First-principles data

| Formula | System | Method | Z*(Ta), mean [e] | Z*(Hf), mean [e] | Z*(Ca), mean [e] | Z*(O), mean [e] |
|---|---|---|---|---|---|---|
| calcium and tantalum co-doped HfO2, monoclinic P21/c polymorph, 3.12% and 6.25% of cation sites respectively | fully relaxed, single Hf29Ta2CaO64 SQS | r2SCAN+rVV10 | 6.18 | 5.15 | 2.53 | -2.57 |